Computed values

Formula	Case	Functional	Remark	Result
amorphous InGaZnO4 of low density (5.53 g/cm³)	O atom (bonded to 3 In and 1 Zn at 1.99 to 2.30 Å), defect-free, quenched sample 8	r²SCAN	such values missed their lab check; a learned potential made the glass	C_Q (e²qQ/h) of ¹⁷O -1.03 MHz; asymmetry parameter η of the electric field gradient tensor 0.55
amorphous oxide with a metal composition of In:Ga:Zn = 1:1:2	O atom (bonded to 2 Ga and 1 Zn at 1.79 to 1.94 Å), no defects, quench #1	r²SCAN	such values missed their lab check; a learned potential made the glass	C_Q (e²qQ/h) of ¹⁷O 4.39 MHz; asymmetry parameter η of the electric field gradient tensor 0.45
amorphous oxide with a metal composition of In:Ga:Zn = 1:1:4	O atom (bonded to 1 In and 3 Zn at 1.96 to 2.41 Å), no defects, quench #3	LAK on r2SCAN geometries	such values missed their lab check; a learned potential made the glass	C_Q (e²qQ/h) of ¹⁷O -2.57 MHz
amorphous In-Ga-Zn oxide (In:Ga:Zn = 1:3:2)	O atom (bonded to 1 In and 2 Ga; to 2 Ga and 1 Zn without the defect; 2.91 Å from the defect) at an O vacancy holding one H (charge +1; as H on metal; the missing O was bonded to 2 Ga and 1 Zn; nearest metals Ga at 2.0 Å, Ga at 2.0 Å, Zn at 2.9 Å, Ga at 3.2 Å and Ga at 3.3 Å)	r²SCAN	such values missed their lab check; a learned potential made the glass	C_Q (e²qQ/h) of ¹⁷O 5.30 MHz; asymmetry parameter η of the electric field gradient tensor 0.68
amorphous In-Ga-Zn oxide (In:Ga:Zn = 4:2:3)	O atom (bonded to 2 In and 2 Ga; to 2 In and 1 Ga without the defect; 3.21 Å from the defect) at an O vacancy (charge 0; the missing O was bonded to 2 In and 1 Ga; nearest metals Ga at 1.6 Å, In at 1.8 Å, In at 1.9 Å, In at 3.1 Å and Ga at 3.3 Å)	LAK on r2SCAN geometries	such values missed their lab check; a learned potential made the glass	C_Q (e²qQ/h) of ¹⁷O 1.71 MHz
amorphous oxide with a metal composition of In:Ga:Zn = 2:1:1	O atom (bonded to 1 In, 1 Ga and 1 Zn; 2.74 Å from the defect) at interstitial H (charge +1; as a hydroxyl; nearest metals Zn at 2.5 Å, Ga at 2.5 Å, In at 2.6 Å, Ga at 2.7 Å and In at 2.8 Å)	HSE06 on r2SCAN geometries	such values missed their lab check; a learned potential made the glass; the sign means little, as η is near 1	C_Q (e²qQ/h) of ¹⁷O 2.68 MHz
amorphous Ga2O3	O atom (bonded to 3 Ga; 3.76 Å from the defect) at an O vacancy holding one H (charge -1; as H on metal; the missing O was bonded to 3 Ga; nearest metals Ga at 1.7 Å, Ga at 1.9 Å, Ga at 2.2 Å, Ga at 2.7 Å and Ga at 3.2 Å)	HSE06 on r2SCAN geometries	such values missed their lab check; a learned potential made the glass; metals trap two of the electrons, and in HSE06 such forms are almost never as stable as charge +1	C_Q (e²qQ/h) of ¹⁷O 6.29 MHz
amorphous indium gallium oxide with an atomic In:Ga ratio of 3:1	O atom (bonded to 3 In; 3.59 Å from the defect) at an O vacancy holding two H (charge +2; as one H on metal and a hydroxyl; the missing O was bonded to 1 In and 2 Ga; nearest metals In at 1.8 Å, Ga at 1.8 Å, Ga at 2.7 Å, Ga at 2.9 Å and Ga at 3.5 Å)	r²SCAN	such values missed their lab check; a learned potential made the glass	C_Q (e²qQ/h) of ¹⁷O 2.65 MHz; asymmetry parameter η of the electric field gradient tensor 0.58
amorphous oxide with a metal composition of In:Ga:Zn = 2:1:2	O atom (neighbours Zn at 1.91 Å (which has 4 O), Zn at 1.99 Å (3 O), In at 2.10 Å (6 O), Zn at 2.13 Å (5 O); 2.97 Å from the defect) at interstitial H (charge -1; as H on metal; nearest metals Zn at 1.6 Å, Zn at 1.7 Å, Ga at 2.8 Å, Zn at 3.3 Å and Ga at 3.3 Å)	LAK on r2SCAN geometries	such values missed their lab check; a learned potential made the glass; usually not the lowest form at this charge	C_Q (e²qQ/h) of ¹⁷O -2.24 MHz; asymmetry parameter η of the electric field gradient tensor 0.59
amorphous oxide with a metal composition of In:Ga:Zn = 2:2:1	O atom (bonded to 2 In and 1 Ga; 2.55 Å from the defect) at interstitial H (charge -1; as H on metal; nearest metals Ga at 1.8 Å, In at 1.9 Å, Ga at 2.8 Å, In at 3.1 Å and In at 3.3 Å)	LAK on r2SCAN geometries	such values missed their lab check; a learned potential made the glass; usually not the lowest form at this charge	C_Q (e²qQ/h) of ¹⁷O 4.97 MHz
amorphous In-Ga-Zn oxide (In:Ga:Zn = 1:2:1)	O atom (bonded to 2 Ga and 1 Zn; to 3 Ga and 1 Zn without the defect; 2.65 Å from the defect) at an O vacancy (charge 0; the missing O was bonded to 1 In, 2 Ga and 1 Zn; nearest metals Ga at 1.6 Å, In at 1.7 Å, Ga at 2.1 Å, Zn at 2.5 Å and Zn at 3.6 Å)	LAK on r2SCAN geometries	such values missed their lab check; a learned potential made the glass	C_Q (e²qQ/h) of ¹⁷O -5.20 MHz
amorphous In2O3 (a-In2O3)	O atom (bonded to 3 In; 3.36 Å from the defect) at an O vacancy holding one H (charge +1; as H on metal; the missing O was bonded to 3 In; nearest metals In at 2.2 Å, In at 2.2 Å, In at 2.3 Å, In at 3.8 Å and In at 3.8 Å)	r²SCAN	such values missed their lab check; a learned potential made the glass	C_Q (e²qQ/h) of ¹⁷O 5.13 MHz; asymmetry parameter η of the electric field gradient tensor 0.34
amorphous indium zinc oxide with an atomic In:Zn ratio of 1:1	O atom (bonded to 1 In and 3 Zn at 1.95 to 2.36 Å), no defects, quench #1	LAK on r2SCAN geometries	such values missed their lab check; a learned potential made the glass	C_Q (e²qQ/h) of ¹⁷O -1.40 MHz
amorphous oxide with a metal composition of In:Ga:Zn = 10:1:1	O atom (bonded to 3 In and 1 Ga; 3.21 Å from the defect) at interstitial H (charge +1; as a hydroxyl; nearest metals In at 2.5 Å, In at 2.6 Å, In at 2.8 Å, In at 2.9 Å and In at 2.9 Å)	HSE06 on r2SCAN geometries	such values missed their lab check; a learned potential made the glass; the structure isn't a minimum in HSE06; includes a lasting rearrangement of the glass	C_Q (e²qQ/h) of ¹⁷O 1.58 MHz
amorphous oxide with a metal composition of In:Ga:Zn = 3:1:1	O atom (bonded to 4 Zn; 3.07 Å from the defect) at interstitial H (charge +1; as a hydroxyl; nearest metals Zn at 2.4 Å, Zn at 2.4 Å, In at 2.6 Å, Zn at 2.8 Å and Zn at 2.9 Å)	HSE06 on r2SCAN geometries	such values missed their lab check; a learned potential made the glass	C_Q (e²qQ/h) of ¹⁷O -0.37 MHz
amorphous indium gallium oxide with an atomic In:Ga ratio of 1:1	O atom (bonded to 2 In and 1 Ga; 3.17 Å from the defect) at interstitial H (charge -1; as H on metal; nearest metals In at 1.7 Å, In at 2.0 Å, Ga at 3.2 Å, Ga at 3.5 Å and In at 3.5 Å)	r²SCAN	such values missed their lab check; a learned potential made the glass; usually not the lowest form at this charge; includes a lasting rearrangement of the glass	C_Q (e²qQ/h) of ¹⁷O 5.17 MHz; asymmetry parameter η of the electric field gradient tensor 0.11
amorphous oxide with a metal composition of In:Ga:Zn = 3:2:1	O atom (bonded to 2 In and 2 Ga; 3.06 Å from the defect) at interstitial H (charge +1; as a hydroxyl; nearest metals In at 2.4 Å, In at 2.6 Å, Ga at 2.6 Å, Ga at 2.6 Å and Zn at 2.7 Å)	LAK on r2SCAN geometries	such values missed their lab check; a learned potential made the glass	C_Q (e²qQ/h) of ¹⁷O 3.08 MHz
amorphous oxide with a metal composition of In:Ga:Zn = 3:1:2	O atom (bonded to 3 In and 1 Zn; 3.01 Å from the defect) at an O vacancy holding two H (charge +2; as one H on metal and a hydroxyl; the missing O was bonded to 2 In and 1 Ga; nearest metals In at 2.1 Å, In at 2.4 Å, Ga at 2.4 Å, Ga at 3.2 Å and Zn at 3.5 Å)	HSE06 on r2SCAN geometries	such values missed their lab check; a learned potential made the glass	C_Q (e²qQ/h) of ¹⁷O -2.79 MHz
amorphous oxide with a metal composition of In:Ga:Zn = 5:1:3	O atom (bonded to 2 In and 2 Zn; 2.93 Å from the defect) at interstitial H (charge +1; as a hydroxyl; nearest metals Zn at 2.3 Å, In at 2.6 Å, In at 2.7 Å, In at 2.8 Å and In at 2.9 Å)	LAK on r2SCAN geometries	such values missed their lab check; a learned potential made the glass	C_Q (e²qQ/h) of ¹⁷O 0.92 MHz
amorphous In-Zn oxide (In:Zn = 1:5)	O atom (bonded to 1 In and 3 Zn at 1.94 to 2.42 Å), defect-free, quenched sample 1	LAK on r2SCAN geometries	such values missed their lab check; a learned potential made the glass	C_Q (e²qQ/h) of ¹⁷O 3.71 MHz
amorphous oxide with a metal composition of In:Ga:Zn = 4:1:1	O atom (bonded to 3 In and 1 Ga; 2.70 Å from the defect) at an O vacancy (charge +2; the missing O was bonded to 3 In and 1 Ga; nearest metals In at 2.2 Å, In at 2.4 Å, Ga at 2.6 Å, In at 2.8 Å and In at 3.8 Å)	LAK on r2SCAN geometries	such values missed their lab check; a learned potential made the glass	C_Q (e²qQ/h) of ¹⁷O 3.55 MHz